DFT results

formula & theory & result \\
\hline
Pna21 ZnSiN2(010) on P-43m Cu3NbS4(110) & r²SCAN+rVV10 with HSE06 band edges & valence band offset ΔE$_{v}$ (positive if lower in Cu$_{3}$NbS$_{4}$) -0.772 eV; conduction band offset ΔE$_{c}$ (positive if lower in Cu$_{3}$NbS$_{4}$) 1.53 eV \\
Zr$_{3}$Al$_{3}$C$_{5}$(0001) grown on TiN(100), lattice match 2 & r²SCAN+rVV10 & work of interfacial separation 2.14 J/m^2; d$_{min}$ (film–substrate) 2.07 Å; contact potential 1.75 eV \\
NbAs(101) grown on Ti$_{2}$AlC(0001), lattice match 2 & r²SCAN+rVV10 & work of interfacial separation 4.45 J/m^2; d$_{min}$ (film–substrate) 2.42 Å; contact potential 0.536 eV \\
BiOCl on MoS2 & r²SCAN+rVV10 & E$_{bind}$ 14.0 meV Å⁻²; van der Waals gap 3.33 Å \\